Computed values

- polar orthorhombic (Pca21) Hf0.5Zr0.5O2 with Sc on 12.5% of the cation sites and compensating vacancies on 3.12% of the O sites, clamped to the polar phase's (111) plane at 0% biaxial strain, in its own lowest orientation, one quasi-random Hf14Zr14Sc4O62 cell: r2SCAN+rVV10 (remark: not checked against measurements) energy referenced to the polar Pca21 film 0.0 meV per formula unit
- t-phase ZrO2 (space group P42/nmc) with 12.5 cation% Ti, clamped to the polar phase's (001) plane at 0% biaxial strain, in its own lowest orientation, one quasi-random Zr28Ti4O64 cell: r2SCAN (remark: the same calculation in r2SCAN+rVV10 missed its lab check; the tetragonal cell has distorted in this method) energy referenced to the polar Pca21 film 5.7 meV per formula unit
- antipolar orthorhombic Pbca HfO2 with an indium cation fraction of 6.25% and a compensating oxygen-vacancy concentration of 1.56% of O sites, clamped to the polar phase's (001) plane at -2% biaxial strain, in its own lowest orientation, one quasi-random Hf30In2O63 cell: r2SCAN (remark: not checked against measurements) energy referenced to the polar Pca21 film -39.9 meV per formula unit
- Hf0.5Zr0.5O2:Ba (Pca2₁, 3.12% cation-site substitution, 1.56% of O sites vacant for charge balance), clamped to the polar phase's (111) plane at -1% biaxial strain, in its own lowest orientation, one quasi-random Zr16Hf15BaO63 cell: r2SCAN (remark: not checked against measurements) energy referenced to the polar Pca21 film 0.0 meV per formula unit